Simulation summary

With r²SCAN, we obtain for diffusion of the Cl_O-V_O complex in anatase titanium dioxide (I41/amd) (q=+3) (remark: The r2SCAN search in 96 sites also met a path whose top is at only about 1.5 eV) a migration barrier (in all three dimensions) of 1.84 eV and a top of the highest hop in which the guest moves of 1.31 eV.
With r²SCAN+U+rVV10, we obtain for the (10-1) surface of monoclinic MnSO3·3H2O (top layer H (out of OH), then OH, OH, S, O (out of OH), H, O, Mn, OH2, O, O, OH2, Mn, O, H, OH, S, OH, OH, OH, OH, S, OH and H, from the bulk band edges) an ionization energy of 6.11 eV.
Calculations on the Re_Mo defect in 2H-molybdenum disulfide (P63/mmc) with HSE (remark: the donor level of Re_Mo is probably too deep; at or just beyond a band edge in HSE06) yield a transition level above valence band (0/-1) of 1.45 eV and a transition level below conduction band (0/-1) of -0.01 eV.
Calculations on the (221) surface of In2Sn2S3 (C2/c) (top layer S, then S and In4Sn4S2) with r²SCAN+rVV10 yield a work function of 4.05 eV.
Calculations on the (110) surface of antiperovskite Sr3PbO (top layer a half-occupied layer of Sr, then SrPbO) with r²SCAN+rVV10 yield a work function of 1.94 eV.
With r²SCAN, we obtain for the V_Ag[0] defect in Ba2AgGa3Al4 (P-4m2) (Ag-rich) a formation energy of 0.96 eV.
With r²SCAN+rVV10, we obtain for the (010) surface of KTlBr4 (Pnna) (ending in half a plane of K over Br, from the bulk band edges) an electron affinity of 4.26 eV.
With r²SCAN+rVV10, we obtain for the (110) surface of stannite-type Cu2CdGeTe4 (top layer Te, then 2 Cu, from the bulk band edges) an electron affinity of 5.06 eV.
With r²SCAN with HSE06 band edges, we obtain for La vacancy in SrLa2S2F4 (I4/mmm) (in the growth that favours it most) a formation energy with Fermi level at valence band top (charge -3) of 6.60 eV.
With r²SCAN, we obtain for a dilute Y solute in CaAg2Ge2 (I4/mmm) (remark: it replaces Ca; with a chemical potential of -1.68 eV for the replaced atom) a heat of solution from its element of -2.08 eV.
Calculations on the Sb_Zr defect in zirconia (Pca21) with r²SCAN with HSE06 band edges yield an emission width at 300 K (hole capture at charge -1) of 0.63 eV.
Calculations on ScFeC2 (P4/nmm) with r²SCAN yield a computed band gap of 0.00 eV.
With r²SCAN, we obtain for the V_Si[0] defect in hexagonal tantalum disilicide (Si-rich) a formation energy of 2.02 eV.
Calculations on the (100) surface of CuInSiTe4 (I-4) (top layer a half-occupied layer of Te, then a half-occupied layer of Te and CuInSi, from the bulk band edges) with r²SCAN+rVV10 yield an ionization energy of 5.41 eV.
Calculations on the (10-10) surface of Zr6PdBi2 (P-62m) (top layer Zr, then Bi) with r²SCAN yield a tensile surface stress averaged over directions of 0.5 N/m.
With r²SCAN, we obtain for the (110) surface of hollandite-type KCr4O8 (top layer a half-occupied layer of K, then O) a surface energy of 0.93 J/m².
Calculations on the (111) surface of ordered InSb0.75As0.25 (P-43m) (top layer 3 In, then Sb3As and, on the other side, top layer In, then Sb3As) with r²SCAN+rVV10 yield a mean surface energy of 0.78 J/m² and a mean tensile surface stress averaged over directions of 1.1 N/m.
With r²SCAN, we obtain for ordered In0.25Ga0.75N (Cm) an energy above hull of 55 meV/atom, a cohesive energy of 4.22 eV/atom and a density of 6.37 g/cm³.
With r²SCAN with HSE06 band edges, we obtain for the V_O defect in Ba3Sc4O9 (R-3m) (site 18h at 0.16 0.84 0.78) (remark: further charges may be stable) a zero phonon line (hole capture at charge +1) of 3.26 eV, a relaxation energy (hole capture at charge +1) of 1.08 eV, a mean phonon energy (hole capture at charge +1) of 50 meV, a lower bound on the Huang Rhys factor (hole capture at charge +1) of 21.7, a classical barrier to nonradiative capture (hole capture at charge +1) of 1.11 eV and an emission peak if radiative (hole capture at charge +1) of 2.19 eV.
Calculations on the (111) surface of Sr2CaSnTe4 (P2/m) (ending in Sr2CaSnTe4 over Sr2CaSnTe4, from the bulk band edges) with r²SCAN+rVV10 yield an electron affinity of 2.53 eV.
With r²SCAN with HSE06 band edges, we obtain for the Cl_O defect in α-quartz germanium dioxide a unpaired electrons (charge +1) of 0.00, a unpaired electrons (charge 0) of 1 and a unpaired electrons (charge -1) of 0.00.
With r²SCAN+rVV10, we obtain for the (107) surface of ordered GeTe0.8Se0.2 (I4/mmm) (top layer a half-occupied layer of Ge, then Te and Ge) a work function of 4.45 eV.
Calculations on the N_S defect in YMgInS4 (Imma) (site 8i at 0.24 0.25 0.01, in the growth that favours it most) with r²SCAN with HSE06 band edges (remark: further charges may be stable) yield a formation energy with Fermi level at valence band top (charge +3) of 1.27 eV, a formation energy with Fermi level at valence band top (charge +2) of 1.92 eV, a formation energy with Fermi level at valence band top (charge +1) of 2.77 eV and a formation energy with Fermi level at valence band top (charge -1) of 3.65 eV.
With r²SCAN with HSE06 band edges, we obtain for the Li_i defect in cubic yttrium oxide (Ia-3) (in the growth that favours it most) a formation energy with Fermi level in mid gap of -0.91 eV.
With r²SCAN with HSE06 band edges, we obtain for the N_O defect in AuOF (R-3) an emission width at 300 K (hole capture at charge -1) of 0.45 eV.
With r²SCAN+rVV10 with HSE06 band edges, we obtain for the N_S defect in InSbS3 (Pnma) (site 4c at 0.31 0.25 0.21) a zero phonon line (electron capture at charge 0) of 1.72 eV, a relaxation energy (electron capture at charge 0) of 0.50 eV, a mean phonon energy (electron capture at charge 0) of 26 meV, a lower bound on the Huang Rhys factor (electron capture at charge 0) of 18.8, a classical barrier to nonradiative capture (electron capture at charge 0) of 0.75 eV and an emission peak if radiative (electron capture at charge 0) of 1.22 eV.
With r²SCAN, we obtain for the (102) surface of Zn3MnSe4 (I-42m) (top layer Zn3MnSe4, then Zn3MnSe4) a surface energy of 0.44 J/m².
With r²SCAN with HSE06 band edges, we obtain for the N_S defect in ordered Mg0.8Cd0.2S (I-4m2) (site 4f at 0 0.5 0.65) (remark: further charges may be stable) a unpaired electrons (charge +3) of 0.00, a unpaired electrons (charge +2) of 1, a unpaired electrons (charge 0) of 1 and a unpaired electrons (charge -1) of 0.00.
Calculations on the Nb_Sn defect in tin disulfide (Fd-3m) with r²SCAN with HSE06 band edges (remark: further charges may be stable) yield a zero phonon line (hole capture at charge 0) of 1.36 eV, a relaxation energy (hole capture at charge 0) of 0.34 eV, a mean phonon energy (hole capture at charge 0) of 25 meV, a classical barrier to nonradiative capture (hole capture at charge 0) of 0.76 eV, an emission peak if radiative (hole capture at charge 0) of 1.02 eV and an emission width at 300 K (hole capture at charge 0) of 0.32 eV.
With r²SCAN with HSE06 band edges, we obtain for the V_Be defect in Zn3BeSe4 (I-42m) (in the growth that favours it most) a formation energy with Fermi level in mid gap of 0.60 eV.
Calculations on the H_i–Ta_Hf pair in hafnium oxide (Pca21) with HSE (remark: some electrons of Ta_Hf–H_i(-5) may be the host's own; some electrons of Ta_Hf–H_i(-6) may be the host's own; Ta_Hf–H_i(-6) may not be converged) yield a transition level above valence band (-5/-6) of 5.73 eV and a transition level below conduction band (-5/-6) of 0.36 eV.
Calculations on the (010) surface of La3InTe6 (Cmc21) (top layer 2 Te, then Te, from the bulk band edges) with HSE yield an ionization energy of 5.65 eV.